Task: estimate the HSE06-D3//r²SCAN+rVV10 result for atomic F adsorbed on fluorinated wurtzite ZnO(10-10), with 11.9 F per nm² (coverage 0.75 per nm²) (remark: not checked against measurements; the program warned about an electronic state; the gap nearly closes, so it's sensitive to the cell and method; the surface is metastable, as it has a lower form; a bond of the surface opens).
Answer: adsorption energy (negative if bound) -1.33 eV and ΔE$_{ads}$ relative to ½ F$_2$(g) -0.55 eV